In2PAs in P-4m2, under uniaxial strain of +2% in the [001] direction, other dimensions fixed
functional: DFT (LDA)
lowest optical-branch frequency at the BZ center (negative for an imaginary mode): 58.67 1/cm

TaNb3N4 in Pmm2
functional: PET-OMat-S (machine-learned potential)
lowest optical-branch frequency at the BZ center (negative for an imaginary mode): 171.2 1/cm

Al4P2AsSb in P-42m
functional: SevenNet-0 (machine-learned potential)
lowest optical-branch frequency at the BZ center (negative for an imaginary mode): 92.51 1/cm

B2 CoGa in Pm-3m, +0.8% strain applied along the [111] axis
functional: PET-MAD-S 1.6 (machine-learned potential)
lowest optical-branch frequency at the BZ center (negative for an imaginary mode): 233.3 1/cm

L10 NiFe, 5 GPa
functional: SevenNet-l3i5 (machine-learned potential)
lowest optical-branch frequency at the BZ center (negative for an imaginary mode): 198.8 1/cm

BaAl2TiO6 (barium aluminum titanium oxide) in P4/mmm
functional: MACE-MPA-0 (machine-learned potential)
lowest optical-branch frequency at the BZ center (negative for an imaginary mode): -313.1 1/cm

InCuP2O6 in C2
functional: MACE-MPA-0+D3(BJ) (machine-learned potential)
lowest optical-branch frequency at the BZ center (negative for an imaginary mode): -77.74 1/cm

MnCoSb6 (manganese cobalt antimonide) in C2/m
functional: PET-OMat-S (machine-learned potential)
lowest optical-branch frequency at the BZ center (negative for an imaginary mode): 64.89 1/cm

ScPb2NbO6 (scandium lead niobium oxide) in Amm2, +2% biaxial (001) strain at constant perpendicular cell length
functional: DFT-PBEsol
lowest optical-branch frequency at the BZ center (negative for an imaginary mode): 38.76 1/cm
mean clamped-ion dielectric constant: 6.148
n∞ (orientational average): 2.480

theta-Al2O3, shear strain of +1.12% between the [001] and [010] directions
functional: rigid-ion Morse (force field)
lowest optical-branch frequency at the BZ center (negative for an imaginary mode): 178.9 1/cm

wurtzite ZnO in P63mc
functional: DFT (LDA)
lowest optical-branch frequency at the BZ center (negative for an imaginary mode): 87.35 1/cm

InGaS2 (indium gallium sulfide), ultrathin sheet
functional: MACE-MPA-0 (machine-learned potential)
lowest optical-branch frequency at the BZ center (negative for an imaginary mode): 59.00 1/cm